First-principles data

formula	symmetry	case	method	result
V8Sn	R-3	(22-43) surface	PBEsol	work function 3.86 eV
tetragonal Mo4FeB3	I4/mcm	-	r²SCAN	bulk modulus 297 GPa
triclinic SnV4O12	P-1	(010) facet	r2SCAN+rVV10	surface energy 0.63 J/m²
hexagonal YHf2B6	P6/mmm	-	r²SCAN	density 8.93 g/cm³; energy above competing phases -5 meV/atom; cohesive energy 6.95 eV/atom; states at Fermi level 0.15 per eV per atom
rhombohedral Y4As3	R-3m	-	r²SCAN	phonon-limited resistivity at 300 K along the best direction in r2SCAN, with any correction for spin-orbit coupling 35.42 μΩ cm
Na2Sn(BO3)2	R-3	-	r²SCAN	formation energy -2.30 eV per atom
orthorhombic LiAl(CN2)2	Pbcn	-	r²SCAN	formation energy -0.65 eV per atom
BiSc2O2	I4/mmm	-	r²SCAN	width of the clear window above the lowest plasmon 0.00 eV; width of the hyperbolic range of photon energy 1.45 eV; chroma C* 6; lightness L* 64; redness a* -6; yellowness b* 0.0